## trigonal Gd2ONF (P3m1)
DFT (r2SCAN) results
density: 8.31 g/cm³
energy above competing phases: 101 meV/atom
cohesive energy: 6.39 eV/atom

## monoclinic NiSr2PoO6 (P2_1/c)
r²SCAN+U results
density: 6.77 g/cm³
energy above competing phases: -13 meV/atom

## tetragonal Sn2TlNa (I4/mmm)
DFT (r2SCAN) results
density: 7.17 g/cm³
energy above competing phases: 71 meV/atom
cohesive energy: 2.49 eV/atom
states at Fermi level: 0.40 per eV per atom

## tetragonal HgCs2F4 (I4/mmm)
r²SCAN+rVV10 results
density: 5.91 g/cm³
energy above competing phases: -5 meV/atom
cohesive energy: 3.29 eV/atom